DFT-r2SCAN run on ZnCuIr (#12), 193Ir Mössbauer spectrum finished: QS(Ir) = -1.57 mm/s, principal component of the electric field gradient at the iridium site = -9.38 ×10²¹ V/m², iridium electric field gradient (EFG) asymmetry parameter = 0.74
r²SCAN with spin–orbit coupling run on ZrMn2C2 (P-3m1) finished: Mn orbital moment for magnetization along the c axis = 0.007 Bohr magnetons, orbital contribution to the Mn magnetic moment with spins oriented along the a axis = 0.015 Bohr magnetons